InAlGa2N3P (Pm), -1% biaxial strain in the (001) plane by PBE => computed energy gap 0.00 eV
tin monocarbide (P6$_{3}$mc, #186), -2.4% [1-100] uniaxial strain, lateral dimensions fixed by HSE06@PBE => computed energy gap 1.73 eV
Sr2SnTiO6 (P4/mmm), started as P4/mmm by r²SCAN => computed energy gap 2.34 eV
AlSb (F-43m), -4.5% biaxial strain in the (001) plane, other dimensions held by B3PW91 => computed energy gap 1.80 eV [experimental value: unstrained AlSb (zincblende, F-43m): band gap = 1.58 eV (300 K)]
CoFe (Amm2, #38), +1.2% (100) biaxial strain by PBEsol => computed energy gap 0.00 eV [experimental value: unstrained CoFe (phase not stated): band gap = 0 eV (metallic, no gap)]
CoNiSi4 (C2/m), -2.4% uniaxial strain along [100] by PBEsol => computed energy gap 0.00 eV
SnWO$_{5}$ (Pm, #6), +1.5% [001]/[010] shear strain by PBEsol (remark: doubtful: the cells may differ in a second way, such as a distortion that only some of them made, so their differences needn't come from the stated change) => computed energy gap 0.59 eV
Ba2OS (R-3m), +1% biaxial strain in the (0001) plane by PBE+D3(BJ) => computed energy gap 2.11 eV
K$_{3}$RbSeO$_{4}$ (R3m, #160) by PBE => computed energy gap 1.69 eV
MoTiS$_{4}$ (Cmmm, #65) by PBEsol => computed energy gap 0.00 eV
Ta$_{3}$VO$_{8}$ (P2/m, #10), +2% (001) biaxial strain by HSEsol => computed energy gap 0.00 eV
Ge$_{2}$CO$_{2}$ (I-4m2, #119), -2.4% (001) biaxial strain, out-of-plane dimension fixed by HSE06@PBE => computed energy gap 2.91 eV